BaAl2O4 (space group P63/mcm) by r2SCAN -> volumetric mass density 4.18 g/cm³, energy above the convex hull of competing phases 10 meV per atom, E_coh 6.26 eV atom⁻¹; vs expt.: BaAl2O4 (P63): density = 3.99 g/cm³
Pd2Ir3Te9 (space group Cmcm, orthorhombic) by RPBE (remark: on (001)) -> zero-charge potential calculated with the RPBE functional 0.18 V, EDL capacitance calculated with the RPBE functional 14.5 μF/cm²
Al4Mo2O9 (space group P-3c1, trigonal) by r2SCAN+U -> formation energy per atom -2.88 eV atom⁻¹
Sr2LuCu4O8 (space group Cmmm) by r2SCAN -> theoretical bandgap 0.00 eV
Ti3AlB3Sb (0001) (space group P-6m2, hexagonal) by r2SCAN -> electron work function 4.50 eV
2H-vanadium diselenide (space group P63/mmc, hexagonal) by rev-vdW-DF2 -> volumetric mass density 5.76 g/cm³, energy above the convex hull of competing phases -51 meV per atom, DOS at the Fermi level 0.34 per eV per atom
ZnGaSnAs3 (space group Imm2, orthorhombic), Ge substitutional on Ga by derived from HSE06, and from a hydrogen-like model (on r2SCAN+rVV10's band mass), and from the study of a defect (r2SCAN+rVV10, against HSE06's band edges) -> formation energy ΔEf of the ionised Ge impurity at EF = EC 0.47 eV
ordered Mg0.8Cd0.2S (space group I-4, tetragonal), Ag substitutional on Cd by the study of a defect (r2SCAN+rVV10, along one configuration coordinate) -> acceptor emission bandwidth at RT 0.37 eV, defect electron-phonon coupling strength (Huang-Rhys S) 10.0
Ra4Hg4As (space group P-3m1, trigonal) by r2SCAN+D4 -> E_exf 22.2 meV/Å^2, exfoliation energy without dispersion correction 17.1 meV/Å^2
RbCu2TaTe4 (space group Ama2, orthorhombic) by r2SCAN+rVV10 -> shear modulus μ 9 GPa, elastic modulus 24 GPa
Be2GaGeSiN5 (space group C2, monoclinic) by r2SCAN -> formation energy per atom -0.96 eV atom⁻¹
Li12Cu10Te11 (space group P1, triclinic) by r2SCAN+rVV10 -> ε_static (point-charge screening) 14.1
ordered Hg0.4Cd0.6Se0.2S0.8 (space group I-4m2, tetragonal), interstitial H by the study of a defect (r2SCAN+rVV10, against HSE06's band edges) -> mid-gap defect formation energy in the most favourable chemical-potential limit 0.70 eV
NiPtGe3 (space group P-3m1, trigonal) by r2SCAN -> magnetic moment 0.00 μ_B/atom
SrB12O19 (space group Pmn21), compare: mixture by PBEsol -> PBEsol equilibrium volume 7.80 Å³/atom, E_form at the PBEsol level -2.545 eV atom⁻¹
Sn3O2F2 (space group Pnma, orthorhombic) by r2SCAN+rVV10 -> volumetric mass density 5.83 g/cm³, E_coh 4.40 eV atom⁻¹
Tm2InTe (space group Cmcm, orthorhombic), neutral Te vacancy defect, Te-rich by r2SCAN+rVV10 -> defect formation enthalpy ΔHf 4.30 eV
Ge7SbTe6 (space group R-3) by r2SCAN+rVV10 -> atomic volume 28.2 Å³/atom
ordered Mg0.75Cd0.25Te0.25Se0.75 (22-3) (space group Cm, monoclinic), atoms: as cut, against: water by r2SCAN+rVV10 (remark: from the mean of two faces 0.3 eV apart) -> IE (semilocal DFT) 5.34 eV, semi-local DFT electron affinity (EA) 2.91 eV, driving force for photocatalytic hydrogen evolution at pH 7 (semilocal DFT) 1.11 eV, E(O₂/H₂O) − E_VBM (semilocal DFT, pH 7) 0.09 eV, lesser of the H₂ and O₂ evolution margins in neutral water without hybrid-functional correction 0.09 eV
NaSr2Zr2Zn8 (space group R3m, rhombohedral) by PBEsol -> shear modulus μ 23 GPa, elastic modulus 58 GPa
Al2BN3 (space group Cmc21) by a fit to the RPA's screening (on r2SCAN's bands) -> screening parameter 1.46 Å⁻¹
diiron carbide (Fe2C) (space group Pnnm, orthorhombic), (210) surface plane by r2SCAN -> E_surf 2.12 J m-2
LaIr2InN (041) (space group Cmcm, orthorhombic) by r2SCAN -> electron work function 3.53 eV
Li10Be3O8 (space group P2/c, monoclinic), start: r²SCAN by G₀W₀@r2SCAN -> smallest direct quasiparticle gap from G0W0 on top of r2SCAN 8.39 eV, lowest direct bandgap relative to the fundamental bandgap (one-shot GW from r2SCAN) 0.03 eV
LaNb3O9 (011) (space group Pna21, orthorhombic) by r2SCAN -> E_surf 1.14 J m-2
LaY3Hf2Ta2N10 (space group Pm) by PBEsol -> volumetric mass density 9.04 g/cm³, energy above the convex hull of competing phases 36 meV per atom
lithium metathioborate (LiBS2) (space group I-42d, tetragonal) by r2SCAN -> bulk modulus 74 GPa
LiMn3Sb2 (space group P4/nmm, tetragonal) by r2SCAN -> shear modulus μ 26 GPa, elastic modulus 66 GPa
SrCaO2 (space group R-3m) by DD-r2SCANH with spin-orbit coupling -> DD-r2SCANH minimum direct gap minus fundamental gap 0.26 eV
Sr2NiPdB2N2 (space group P-4m2, tetragonal) by r2SCAN -> surface energy γ of the lowest-energy face in its most stable termination 0.59 J m-2, Φ (lowest-energy face, lowest-energy termination) 1.36 eV
Pt5Au3Zn4 (space group P2/m, monoclinic) by r2SCAN -> volumetric mass density 16.68 g/cm³, energy above the convex hull of competing phases 45 meV per atom, E_coh 4.10 eV atom⁻¹, DOS at the Fermi level 0.26 per eV per atom
SrCu2SiSe4 (space group I-42m, tetragonal) by r2SCAN+rVV10 -> atomic volume 22.5 Å³/atom